DFT results

Crystal, Symmetry, Case, Method, Electron work function [eV]
(20-1) monoclinic K2Cu3Se3 surface, C2/m, -, r2SCAN+rVV10, 4.2
(2-1-13) rhombohedral Fe8Sn surface, R-3, -, r²SCAN, 4.6
(101) monoclinic Pt3Si2 surface, P2_1/m, -, r²SCAN, 5.3
(11-24) hexagonal TiNbB4 surface, P6/mmm, -, GGA-PBEsol, 4.3
(001) tetragonal Nb6Bi surface, P4/nmm, -, r²SCAN, 4.0
(001) tetragonal W2Re2Al3 surface, I4/mmm, -, r²SCAN, 3.1
(11-20) rhombohedral Cu3ZnMnS5 surface, R3m, -, r²SCAN, 5.9
(011) orthorhombic TbReCo surface, Imma, -, r²SCAN, 2.9
(110) cubic Mg3GaO surface, Pm-3m, -, GGA-PBEsol, 3.1
(10-13) trigonal Mn3Co2Ni surface, P-3m1, -, r²SCAN, 4.2
SmReCo, Imma, (101) surface, r²SCAN, 2.5
(301) tetragonal Nb2ReB2 surface, P4/mbm, -, GGA-PBEsol, 4.4
(201) tetragonal V2MoSi surface, P4_2/mmc, -, r²SCAN, 4.4
(01-12) rhombohedral Zr3N2 surface, R-3c, -, r²SCAN, 2.9
(11-20) hexagonal PdPb surface, P6_3/mmc, -, r²SCAN, 4.2
SrAuAl4, Cmcm, (112) surface, r²SCAN, 3.8